DFT results

* Be4Zn2S3Se3 (P3m1, trigonal): PET-OMAD-S (machine-learned potential) incompressibility 78 GPa
* MgLa2SiO6 (I4/m, tetragonal), -2.4% (001) biaxial strain: r2SCAN a-axis length 5.246 angstrom, c-axis length 7.790 angstrom, mass density 6.603 g/cm3, avg. NN distance rNN 1.950 angstrom, min. Si–1NN distance 1.761 angstrom, d_max from Si to its first coordination shell 1.827 angstrom
* ordered Al0.75In0.25As (P-43m, cubic), at 3 gigapascals: BLYP (remark: doubtful) static εr 12.7
* TiPt2Ni (P4/mmm, tetragonal), constrained to the ZrPt2Ni lattice: r2SCAN theoretical band gap Eg 0.00 eV
* KAg3TiSe4 (P-43m, cubic): PET-OMat-S (machine-learned potential) GH 4.87 GPa, Young's modulus (Voigt–Reuss–Hill average) 13.85 GPa, elastic stiffness c11 43.35 GPa, elastic stiffness c12 22.34 GPa, elastic stiffness c44 2.75 GPa, Poisson's ratio (Voigt–Reuss–Hill average) 0.421
* TaSi2C3 (Imm2): PET-OMat-S (machine-learned potential) minimum optical phonon frequency ω_min at the Γ point (imaginary modes negative) 158.8 cm⁻¹
* KRhSe2 (R3m): HSE12 elastic stiffness c33 85.03 GPa, elastic stiffness c44 25.82 GPa, Poisson's ratio (Voigt–Reuss–Hill average) 0.271, longitudinal wave speed cL in a polycrystal 4.349 km s⁻¹, speed of sound (shear waves, polycrystal) 2.437 km s⁻¹, elastic-constant Debye temperature TD 284.8 K
* MgScPtAg (F-43m): r2SCAN incompressibility 111 GPa